Compound; Symmetry; Method; Remark; Hole effective mass m_h* harmonically averaged over directions [m₀]
monoclinic Li2Al2SiS6; Cc; SOGGA; doubtful; 0.943